crystal & space group & functional & formation energy per atom [eV atom⁻¹] \\
\hline
Mo1 Ni2 Zn1 & P4/mmm, no. 123 & RPA@r2SCAN & -0.13 \\
Ca4 Ir2 N4 Pt1 Rh1 & Fmmm, no. 69 & GGA-PBEsol & -0.72 \\
Ge1 Li1 Zr1 & I4/mmm, no. 139 & r²SCAN & -0.67 \\
Cd2Hg2Se3S & Pm & r²SCAN & -0.48 \\